1. wz-AlN:Sr,Sn with 4.17% Sr and 4.17% Sn as percentages of all cation sites, cell relaxed to zero stress, single Al44Sr2Sn2N48 SQS, all units switched together via the layered hexagonal phase: DFT-LDA (remark: not checked against measurements) barrier height for polarization switching 232.0 meV per formula unit, energy of the polarization-reversed state with respect to the starting state, for a fixed dopant arrangement 7.6 meV per formula unit, spontaneous polarization Ps (half the switched charge along c) 131.4 μC cm⁻²
2. α-PbO2-type TiO2 with 2 Y for Ti and 2 Cl for O in 8 formula units, lowest arrangement found, stress-free, space group P-1: HSE06 on r2SCAN+rVV10 geometries (remark: not checked against measurements; the α-PbO2-type cell is probably only metastable; the α-PbO2-type cell is partly reconstructed; the α-PbO2-type cell's phonons weren't tested) theoretical E_gap 4.37 eV
3. H-covered 4H-SiC(11-20), neutral Ge atom on Si's site, 1.07 nm² cell: rev-vdW-DF2//r2SCAN+rVV10 (remark: r2SCAN+rVV10 missed its lab check) segregation energy from the fifth atomic layer to the top atomic layer (negative if favourable) -0.26 eV, segregation energy from the fifth atomic layer to the second atomic layer (negative if favourable) -0.03 eV, segregation energy from the fifth atomic layer to the third atomic layer (negative if favourable) -0.01 eV, segregation energy from the fifth atomic layer to the fourth atomic layer (negative if favourable) 0.00 eV
4. wurtzite GaN alloyed with La at 16.7% of the cation sites, (0001) film, -3% biaxial strain, one Ga40La8N48 SQS, lowest-barrier unconstrained switching path found, 48 f.u.: HSE06 on r2SCAN+rVV10 geometries theoretical E_gap (at the transition state) 2.40 eV
5. the reaction Si3H8* + I* → SiH3SiH2SiH2* + HI* on Si-terminated TaSi2(10-12): RPBE//rev-vdW-DF2 (remark: the surface itself rearranges; only an estimate, as no saddle converged) activation barrier from reactants adsorbed at infinite separation 1.18 eV
6. hydroxylated α-Al2O3(0001), with 15.3 bridging OH per nm², O atom (in a molecule with no bond to the surface; bonded to C; accepting 3 H bonds from O) of intact adsorbed hexafluoroacetylacetone (enol), coverage 0.73 per nm²: HSE06 ΔSCF on r2SCAN+rVV10 geometries (remark: not checked against measurements; at best metastable, as a reacted form is lower; less sure, as electrons probably drifted into a level that the hole pulls down; a charge-transfer final state, so the main line may lie higher) core-level O 1s binding-energy shift (relative to O bonded to C in gaseous Hhfac) -1.43 eV
7. amorphous WO3 with 4.1 OH per nm² (a model of tungsten's native oxide), reaction [C2H3O2]* + Ru(EtCp)2 → EtCp* + [C2H3O2]Ru(EtCp) (Ru(EtCp)2 = bis(ethylcyclopentadienyl)ruthenium) at a full inhibitor layer of acetic acid (bound by AcOH + OH* → C2H3O2* + H2O; 3.4 per nm²), less one molecule per cell,, 1.46 nm² cell: optB88-vdW//r2SCAN+rVV10 (remark: not checked against measurements; may be too low, as electrons probably enter the slab's coarsely sampled conduction band; one patch of a glass that a learned potential made) reaction energy including product desorption, relative to the separated reactants 2.74 eV
8. 4H-silicon carbide (P6_3mc), Mn-for-Si substitution (MnSi), charge-state-specific ground-state geometry: r2SCAN meta-GGA (remark: not checked against measurements) minimum eigenvalue of the elastic dipole tensor P(q = +1), electron chemical potential at the VBM (positive for a defect that expands the host) -1.3 eV, intermediate principal value of the elastic dipole tensor (positive = expansive) for charge state +1, Fermi level at the VBM 3.1 eV, highest principal component of the elastic dipole tensor, P_max (charge state +1, Fermi level at the valence band maximum, positive for expansion of the host) 3.1 eV
9. amorphous HfO2 with 6.7 OH per nm², reaction O-H* + HfCpCl3 → O-HfCl3* + CpH (HfCpCl3 = trichloro(cyclopentadienyl)hafnium), 1.19 nm² cell: r2SCAN+rVV10 (remark: one patch of a glass that a learned potential made) product-state length of the newly formed Hf–O bond 1.86 Å
10. an isolated pair of neutral Na and Pd atoms, lowest electronic state found, relative to the separate atoms: scalar-relativistic Hartree-Fock (remark: not checked against measurements) interaction energy at a separation of 0.5 Å 990.2 eV, interaction energy at a separation of 0.6 Å 555.1 eV, interaction energy at a separation of 0.7 Å 332.8 eV, interaction energy at a separation of 0.8 Å 208.2 eV, interaction energy at a separation of 0.9 Å 133.1 eV, interaction energy at a separation of 1 Å 85.89 eV
11. wurtzite AlN alloyed with Dy at 33.3% of the cation sites, 0 GPa, Al32Dy16N48 quasirandom supercell, single configuration, one polar domain: DFT (PBEsol) (remark: not checked against measurements) piezoelectric modulus e33 2.07 C/m2, piezoelectric modulus e31 -0.77 C/m2, piezoelectric modulus e15 -0.40 C/m2, e31,eff of a substrate-clamped thin film -1.93 C/m2
12. low-density a-InGaZnO4 (ρ = 5.24 g/cm³), O atom (bonded to 2 Ga and 1 Zn; 2.99 Å from the defect) at interstitial H (charge +1; as a hydroxyl; nearest metals In at 2.4 Å, In at 2.6 Å, Ga at 2.9 Å, Ga at 3.0 Å and Zn at 3.2 Å): r2SCAN meta-GGA (remark: not checked against measurements; a learned potential made the glass; without the cell's charged background, about 0.2 eV higher per unit of positive charge; with the core hole its sign may differ) initial-state O 1s core-level binding energy shift relative to the O average in the defect-free film -0.20 eV, initial-state oxygen 1s core-electron binding energy minus that of the same atom without the defect 0.34 eV
13. gaseous AlCl(NH3)⁺, doublet, cation of: amminechloroaluminium: ωB97X-D3(BJ) E_ZPE 1.106 eV, lowest harmonic frequency 59 cm^-1, highest harmonic frequency 3535 cm^-1
14. gaseous AlMe2(nPr), name: dimethyl(propyl)aluminium: ωB97M-V//ωB97X-D3(BJ) (remark: the ion is at best metastable) Al 3p AO contribution to the excess-electron MO (optimized anion) 52 %, Al 3s AO contribution to the excess-electron MO (optimized anion) 14 %, H 1s AO contribution to the excess-electron MO (optimized anion) 8 %, C 2p AO contribution to the excess-electron MO (optimized anion) 4 %, C 2s AO contribution to the excess-electron MO (optimized anion) 4 %, proportion of the added electron's orbital lying outside the occupied shells of the free atoms at the optimized anion geometry 17 %
15. aluminum nitride, Ca-for-Al substitution (CaAl), total spin moment of 2 μB in the +1 charge state and 1 μB in the 0 charge state: r2SCAN + one-dimensional multiphonon theory with HSE06 coupling (remark: such values missed their lab check badly, and real capture can be far faster) direct NMP hole capture cross section, 300 K, charge state 0 2.9e-16 cm²
16. α-quartz SiO2(10-10) with 7.6 vicinal silanols per nm², surface O atom (bonded to 2 Si; 1.6 Å below the surface's top heavy atom; one of 5 alike): r2SCAN+rVV10 O-Si bond length (min) 1.61 Å, longest O–Si bond 1.63 Å
17. dissociation of adsorbed CH3C(CH3)O into adsorbed CH3C(CH2)O and H on Cu(111): harmonic transition-state theory on RPBE//rev-vdW-DF2 log10 of the reverse rate constant in s⁻¹ at 300 °C, per site at unit coverages 9.3, log10 of the fraction of gas-phase collisions with the surface that lead to reaction at 300 °C -17.2
18. a single Mn adatom on Ru(0001), unreacted with the surface: DFT (PBEsol) (remark: the same calculation in r2SCAN+rVV10 missed its lab check) adatom adsorption energy vs. free atom, sign chosen so that positive means bound 3.99 eV
19. gas-phase reaction LaEt3 + NH3 → LaEt2(NH2) + C2H6: transition-state theory on ωB97M(2)//PBE0-D3(BJ) (remark: not checked against measurements; the reactants first form a complex; the barrier from the reactants' complex may be much higher) log10(k_obs/s⁻¹) under pseudo-first-order conditions, 100 Pa co-reactant, 200 °C 5.8, log10(k_obs/s⁻¹) under pseudo-first-order conditions, 100 Pa co-reactant, 300 °C 5.4, log10(k_obs/s⁻¹) under pseudo-first-order conditions, 100 Pa co-reactant, 400 °C 5.1
20. H-covered In0.5Ga0.5P(001)-2×2, reaction Zn(CH3)2(g) + H* → ZnCH3* + CH4(g) (exchange with a surface group; the molecule's C atom bonds to the surface group's H atom, and the rest of the molecule stays on the surface) at a surface P atom, 1.28 nm² periodic cell with one H atom on every dimer: r2SCAN+rVV10 (remark: one random arrangement of the alloy) transition-state interatomic distance of the C–H bond made in the reaction 1.53 Å, d(Zn–C) at the TS (bond cleaved) 2.08 Å, d(P–H) at the TS (bond cleaved) 1.72 Å, lower bound on the imaginary frequency of the transition state 1103 cm^-1
21. the reaction Cu(acac)2* → Cu(acac)* + acac* on Al-terminated θ-CuAl2(001) precovered with 5.5 C2H5 per nm², 1.83 nm² cell, acac: acetylacetonate: optB88-vdW//rev-vdW-DF2 (remark: the same calculation in rev-vdW-DF2 missed its lab check on clean surfaces' barriers; the surface itself rearranges; the layer rearranges into a higher form than its reference, and a lower one may exist; getting through the layer probably has a higher barrier; it binds differently on the clean surface; the clean surface's value is doubtful; the top lies below the separated reactants or products) transition-state energy relative to that on the clean surface, both referenced to the gas phase 3.33 eV
22. Σ9 (221)[1-10] symmetric tilt grain boundary in rock-salt ZrN: PBEsol + Landauer transport (remark: the same calculation in r2SCAN missed its lab check on pure metals' clean boundaries) RA product 1.64 fΩ m², mean electron reflectivity 65.5 %, Landauer conductance divided by cross-sectional area 0.3987 ×10¹⁵ S/m²
23. ZrO2 (Pca21), La on Zr's site: r2SCAN meta-GGA number of unpaired electrons in the +1 charge state 0.0, number of unpaired electrons in the 0 charge state 1, number of unpaired electrons in the -1 charge state 0.0
24. H2O adsorbed on Al-terminated γ-TiAl(110): RPBE//rev-vdW-DF2 (remark: the same calculation in rev-vdW-DF2 missed its lab check) E_ads (negative if bound) -0.27 eV